Simulation summary

crystal & case & theory & remark & result \\
\hline
RuH₂(PF₃)₄* → RuH₂(PF₃)₃* + PF₃* on Al/Ru-terminated RuAl(110) & - & harmonic transition-state theory on rev-vdW-DF2 & this method missed its lab check on barriers; only an estimate, as no saddle converged & common logarithm of the rate constant of the back reaction in s⁻¹ per site, at 300 °C and unit coverages -14.8; log10 of the reaction probability per incident gas molecule at 300 °C 0.0 \\
surface reaction Si₂H₆* + I* → SiH₃SiH₂* + HI* on the Si-terminated Mo₅Si₃(110) surface & - & harmonic transition-state theory on optB88-vdW//rev-vdW-DF2 & the same calculation in rev-vdW-DF2 missed its lab check on barriers; the path's real top is probably higher; only an estimate, as no saddle converged; a reactant or product has no intact minimum & common logarithm of the rate constant of the back reaction in s⁻¹ per site, at 300 °C and unit coverages 13.1 \\
BH₃* → BH₂* + H* on Ir(111) precovered with 7.8 Cl/nm² & 1.03 nm² cell & harmonic transition-state theory on optB88-vdW//rev-vdW-DF2 & the same calculation in rev-vdW-DF2 missed its lab check on clean surfaces' barriers; the layer rearranges into a higher form than its reference, and a lower one may exist; an adsorbed state may be short-lived; the search may have missed a lower arrangement of the layer; the saddle is mainly another motion than the bond's breaking; further bonds break past the saddle & common logarithm of the rate constant of the back reaction in s⁻¹ per site, at 300 °C and unit coverages 13.1 \\
the reaction PF3* → PF2* + F* on Al-terminated Ni2Al3(10-11) & - & harmonic transition-state theory on RPBE//rev-vdW-DF2 & no saddle, as the path falls straight to the products; further bonds break past the saddle & common logarithm of the rate constant of the back reaction in s⁻¹ per site, at 300 °C and unit coverages 4.8; log10 of the reaction probability per incident gas molecule at 300 °C 0.0 \\
the reaction cyclo[CH2CH2CHCHCH2CHCHCH]* → cyclo[CH2CHCHCH2CHCHCHCH]* + H* on Al/Cu-terminated θ-CuAl2(101) & - & harmonic transition-state theory on RPBE//rev-vdW-DF2 & the surface itself rearranges & common logarithm of the rate constant of the back reaction in s⁻¹ per site, at 300 °C and unit coverages 9.7 \\
NiCl₂* dissociation to NiCl* and Cl* on the Al/Ni-terminated NiAl(110) surface at a preadsorbed C₂H₅ coverage of 5.3 nm⁻² & 0.94 nm² cell & harmonic transition-state theory on rev-vdW-DF2 & this method missed its lab check on clean surfaces' barriers; an adsorbed state may be short-lived; the layer rearranges into a lower form than its reference; the layer has a lower arrangement that the search missed; the saddle has no imaginary mode on a rigid slab; counts from the reactant's rearranged layer; the top may be too high, as its layer is in a higher form than the reactant's & common logarithm of the rate constant of the back reaction in s⁻¹ per site, at 300 °C and unit coverages 3.3 \\
the reaction SiH3CH3* → SiH2CH3* + H* on Si-terminated tetragonal MoSi2(112) precovered with 1.8 C6H6 per nm² & 1.65 nm² cell & harmonic transition-state theory on rev-vdW-DF2 & this method missed its lab check on clean surfaces' barriers; an adsorbed state may be short-lived & common logarithm of the rate constant of the back reaction in s⁻¹ per site, at 300 °C and unit coverages 2.9 \\
the reaction Mo(PhMe)2* → Mo(PhMe)* + PhMe* on Mo(110) & - & harmonic transition-state theory on optB88-vdW//rev-vdW-DF2 & the same calculation in rev-vdW-DF2 missed its lab check on barriers; an adsorbate's ring lies on the surface, and has nearly left its metal; the path may rise further; only an estimate, as no saddle converged & common logarithm of the rate constant of the back reaction in s⁻¹ per site, at 300 °C and unit coverages -25.7 \\
elementary step NiCl₂(ads) + Si(ads) → NiCl(ads) + SiCl(ads) on Si-terminated NiSi₂(111) at a precoverage of 15.6 Si nm⁻² & 1.15 nm² cell & harmonic transition-state theory on r2SCAN+rVV10//rev-vdW-DF2 & the same calculation in rev-vdW-DF2 missed its lab check on clean surfaces' barriers; an adsorbed state may be short-lived; the surface itself rearranges; a lower path, on which other bonds change too, may exist; the path may rise further; only an estimate, as no saddle converged & common logarithm of the rate constant of the back reaction in s⁻¹ per site, at 300 °C and unit coverages 3.7 \\
Si₂H₆* → SiH₃SiH₂* + H* step on Ni-terminated δ-Ni₂Si(100), indexed with b < a < c, at an Si precoverage of 13.4 nm⁻² & 1.05 nm² cell & harmonic transition-state theory on RPBE//rev-vdW-DF2 & the surface itself rearranges & common logarithm of the rate constant of the back reaction in s⁻¹ per site, at 300 °C and unit coverages -4.4; log10 of the reaction probability per incident gas molecule at 300 °C -10.8 \\
reaction Rh(EtCp)(CO)2* → Rh(CO)2* + (EtCp)* on Rh(111) & - & harmonic transition-state theory on optB88-vdW//rev-vdW-DF2 & the same calculation in rev-vdW-DF2 missed its lab check on barriers; a ligand is bound by another atom than usual; it probably has a faster way to split; DFT didn't follow the whole path & common logarithm of the rate constant of the back reaction in s⁻¹ per site, at 300 °C and unit coverages 5.7 \\
dissociation step *Pt(CH₂)(CH₃)(CO)₂ → *Pt(CH₃)(CO)₂ + *CH₂ on the (111) facet of Pt & - & harmonic transition-state theory on RPBE//rev-vdW-DF2 & a ligand is bound by another atom than usual; the barrier may be far too high, as the path may not begin at the reactant's lowest pose & common logarithm of the rate constant of the back reaction in s⁻¹ per site, at 300 °C and unit coverages 8.5 \\
loss of one Br atom from adsorbed CH₃Br to the Hf/N-terminated HfN(100) surface, leaving CH₃* and Br* & - & harmonic transition-state theory on rev-vdW-DF2 & this method missed its lab check on barriers; no saddle, as the path falls straight to the products; a reactant or product has no intact minimum & common logarithm of the rate constant of the back reaction in s⁻¹ per site, at 300 °C and unit coverages -10.3 \\
OH* + * → H* + O* on Si/Ti-terminated Ti₅Si₃(0001), with * a surface site & - & harmonic transition-state theory on rev-vdW-DF2 & this method missed its lab check on barriers; the program warned about an electronic state; an adsorbed atom has sunk below the surface & common logarithm of the rate constant of the back reaction in s⁻¹ per site, at 300 °C and unit coverages -12.5 \\
the reaction H2* → 2 H* on Al/Ir-terminated IrAl(110) precovered with 4.9 I per nm² & 1.02 nm² cell & harmonic transition-state theory on rev-vdW-DF2 & this method missed its lab check on clean surfaces' barriers & common logarithm of the rate constant of the back reaction in s⁻¹ per site, at 300 °C and unit coverages -1.6; log10(reaction probability per collision from the gas) at 300 °C, site blocking by the layer ignored -10.9 \\
HCOOH(a) → CHOH(a) + O(a) on Ru(101̄5) precovered with 1.2 2,3-dimethylbutadiene/nm² & 1.69 nm² cell, dmbd: 2,3-dimethylbutadiene & harmonic transition-state theory on RPBE//rev-vdW-DF2 & - & common logarithm of the rate constant of the back reaction in s⁻¹ per site, at 300 °C and unit coverages -0.3 \\
SiH₃Cl* dissociation to SiH₂Cl* and H* on the Co/Si-terminated CoSi(100) surface at a preadsorbed CO coverage of 3.4 nm⁻² & 1.17 nm² cell & harmonic transition-state theory on RPBE//rev-vdW-DF2 & - & common logarithm of the rate constant of the back reaction in s⁻¹ per site, at 300 °C and unit coverages 10.4; log10(reaction probability per collision from the gas) at 300 °C, site blocking by the layer ignored -0.1 \\
reaction HCl* → Cl* + H* on Si/Ti-terminated C54-TiSi2(131) (axes a < b < c) & - & harmonic transition-state theory on RPBE//rev-vdW-DF2 & no saddle, as the path falls straight to the products; a reactant or product has no intact minimum & common logarithm of the rate constant of the back reaction in s⁻¹ per site, at 300 °C and unit coverages -3.8 \\
the reaction SiHCl3* → SiHCl2* + Cl* on Si-terminated IrSi(011) (axes b < a < c) precovered with 5.1 F per nm² & 1.57 nm² cell & harmonic transition-state theory on RPBE//rev-vdW-DF2 & the saddle has no imaginary mode on a rigid slab; the saddle is mainly another motion than the bond's breaking & common logarithm of the rate constant of the back reaction in s⁻¹ per site, at 300 °C and unit coverages 0.7; log10(reaction probability per collision from the gas) at 300 °C, site blocking by the layer ignored -23.4 \\
hydrogen transfer from cyclo[CH(CH₃)CH₂CH₂CH₂CH₂]* to the Sc/Si-terminated ScSi(010) surface (forming cyclo[C(CH₃)CH₂CH₂CH₂CH₂]* + H*, axes c < a < b) & - & harmonic transition-state theory on RPBE//rev-vdW-DF2 & - & common logarithm of the rate constant of the back reaction in s⁻¹ per site, at 300 °C and unit coverages 3.8; log10 of the reaction probability per incident gas molecule at 300 °C -17.5 \\
reaction Co(CH3CH(CH2)CH3)(tmeda)Cl* → Co(tmeda)Cl* + CH3CH(CH2)CH3* on Al/Co-terminated CoAl(110) & tmeda: tetramethylethylenediamine & harmonic transition-state theory on RPBE//rev-vdW-DF2 & no saddle was found on the path; further bonds break past the saddle & common logarithm of the rate constant of the back reaction in s⁻¹ per site, at 300 °C and unit coverages 5.4 \\
Si₂H₆* → SiH₃SiH₂* + H* on Si-terminated Mo₃Si(110) with 8.9 Si/nm² preadsorbed & 1.35 nm² cell & harmonic transition-state theory on RPBE//rev-vdW-DF2 & - & common logarithm of the rate constant of the back reaction in s⁻¹ per site, at 300 °C and unit coverages 0.6; log10 of the reaction probability per incident gas molecule at 300 °C -9.3 \\
the reaction Co(tmeda)Cl2* → Co(CH3N(CH3)CH2CHN(CH3)CH3)Cl2* + H* on Co(0001) & tmeda: tetramethylethylenediamine & harmonic transition-state theory on rev-vdW-DF2 & this method missed its lab check on barriers; the barrier may be far too high, as the path may not begin at the reactant's lowest pose; it probably has a faster way to split; further bonds break past the saddle & common logarithm of the rate constant of the back reaction in s⁻¹ per site, at 300 °C and unit coverages -3.6; log10 of the reaction probability per incident gas molecule at 300 °C -2.4 \\
the reaction Si3H8* → SiH3SiHSiH3* + H* on Si-terminated PtSi(011) (axes b < a < c) precovered with 3.8 CH3 per nm² & 1.58 nm² cell & harmonic transition-state theory on RPBE//rev-vdW-DF2 & - & common logarithm of the rate constant of the back reaction in s⁻¹ per site, at 300 °C and unit coverages 0.0; log10(reaction probability per collision from the gas) at 300 °C, site blocking by the layer ignored -10.2 \\